DFT results

Calculations on a HfTaNi(111) slab in P4/mbm, tetragonal (nonmagnetic calculation) with r²SCAN yield a specific surface energy of 2.48 J/m². With r2SCAN+U, we obtain for NiCr2O7 in P63/m (temperature: 300) a 4-phonon to total scattering rate ratio τ_4ph⁻¹/τ_tot⁻¹ for heat-carrying modes (phonon BTE, r2SCAN+U, 300 K) of 31.4 % and a mean free path at which the normalized cumulative κph reaches 0.5 at 300 K in r²SCAN+U BTE calculations of 17.0 nm. Calculations on NiO in Fm-3m, cubic (temperature: 300) with HSE yield a 4ph share of the total scattering rate of heat-carrying phonons at 300 K (HSE06 phonon BTE) of 9.4 %, a mean free path above which phonons carry half of the heat at 300 K (Boltzmann transport, HSE06) of 166.2 nm and a relative increase in HSE06 κph at T = 300 K with all elements monoisotopic of 3.6 %. Calculations on a BaHg5(0001) slab in P6/mmm, hexagonal with r²SCAN yield a specific surface energy of 0.42 J/m².